DFT-HSE06 predicts that TaW$_2$N$_3$ in #155 (on the lattice of TaV2N3) has a calculated band-gap energy of 0.00 eV. DFT-r2SCAN predicts that Hf2TiSiO8 in P2/m (at 6 GPa) has an average volume per atom of 10.5 Å3/atom. B1WC predicts that CsGeBiI6 in P312 has a calculated band-gap energy of 3.23 eV. DFT (LDA) gives Mn$_2$Ga$_3$ in #164 (-1.2% biaxial strain in the (0001) plane) a N(E) within ~0.2 eV of E$_F$ of 0.555 states/eV per atom, a DOS spin polarization near E$_F$ of 25.33 %, a largest atomic spin magnetic moment of 1.344 μ_B, a magnetocrystalline anisotropy energy (MAE, easy axis positive) of 0.012 meV per atom, a volumetric magnetocrystalline anisotropy K$_{mc}$ (positive for easy axis, negative for easy plane) of 0.146 MJ/m³ and an orbital moment m$_{orb}$ of the most strongly magnetic element of 0.030 μ_B. DFT-PBEsol gives Sn$_2$Cd$_3$SeTe$_4$ in #107 an average volume per atom of 27.7 Å3/atom. BLYP+D3(BJ) predicts that gamma-Ge$_3$N$_4$ in #227 has a calculated band-gap energy of 1.51 eV. DFT-PBEsol predicts that BaAuSeF in #129 (on the lattice of BaAgSeF) has a reciprocal of the direction-averaged inverse hole effective mass of 0.404 m₀, an elastic stiffness constant C$_{11}$ of 103.3 GPa, an elastic stiffness constant C$_{12}$ of 33.11 GPa, an elastic stiffness constant C$_{13}$ of 46.87 GPa and an elastic stiffness constant C$_{33}$ of 65.73 GPa. DFT-r2SCAN predicts that Si5Ge6C in P3m1 (+1.5% uniaxial strain along [0001]) has an a-axis lattice constant of 3.820 Å, a c-axis length of 19.07 Å, a density of 4.054 g/cm^3, an average nearest-neighbor distance of 2.303 Å, a smallest first-neighbour distance of carbon of 2.017 Å and a longest C bond length in the first coordination shell of 2.017 Å. PET-OMat-S (machine-learned potential) gives Au2CuGe4 in R-3m a formation energy of 0.06 eV atom⁻¹. WC gives Cu3In2Sn3 in R-3m a formation energy of 0.25 eV atom⁻¹. SevenNet-l3i5 (machine-learned potential) predicts that Zr$_3$PtS$_4$Te$_4$ in #10 (remark: doubtful: it includes the strain energy of another functional's geometry) has a formation energy of -0.87 eV atom⁻¹. DFT-r2SCAN predicts that BaZn$_2$ in #74 has an incompressibility of 31 GPa. LDA (VWN) predicts that TaCoNi2 in Amm2 (-1.5% biaxial strain in the (001) plane) has a calculated band-gap energy of 0.00 eV. optPBE-vdW gives BaCa$_2$ScO$_4$F in #140 a calculated band-gap energy of 4.19 eV. DFT-r2SCAN gives Cs$_2$NaSbF$_6$ in #225 an onset energy of strong light absorption (abs. coeff. 10/μm) of 4.810 eV, a reflectance (589 nm) of 6.428 %, a n(589 nm) of 1.679, an Im(ñ) at 589 nm of 0.000, a n(193 nm) of 1.472 and an Im(ñ) at 193 nm of 0.000. DFT-HSE06 gives Mg$_2$TaN$_3$ in #15 (+0.75% uniaxial strain along [010]) an electron effective mass m* of 0.57 m₀.